Simulation summary

SCAN run on ordered Sn0.25Si0.25Ge0.5 (space group P-4m2) finished: mean atomic volume = 25 A^3/atom
r2SCAN run on CGa2NV4 (space group P-3m1) finished: crystal density = 6.588 g/cm^3, mean NN distance = 2.171 Å, a-axis lattice constant = 2.903 Å, unit-cell parameter c = 12.75 Å, mean distance d_avg of the 3 nearest atoms from the V site = 2.001 Å
r²SCAN50 run on Cu6MoS4Se4Sn (space group Imm2) finished: mean atomic volume = 21 A^3/atom
PET-OMat-S (machine-learned potential) run on Al3W4 (space group I4/mmm) finished: incompressibility = 195 GPa
PBEsol run on As2Ba2O8Sr (space group R-3m) finished: mh* (harmonic average over directions) = 2.485 mₑ, G_VRH = 36.34 GPa, E_Hill = 94.79 GPa, C11 = 118.9 GPa, C12 = 53.51 GPa, C13 = 54.55 GPa
mBEEF run on BaNiSi2 (space group R3m) finished: ΔEf = -0.4 eV atom⁻¹
r2SCAN run on Ge4Mg3Sr5 (space group P-43m) (remark: doubtful) finished: mh* (harmonic average over directions) = 1.451 mₑ
HSEsol run on VNb4 (space group C2/m) (remark: doubtful: it relaxed to a cell whose proportions differ from the given one's by over 8%) finished: calculated band gap = 0.0 eV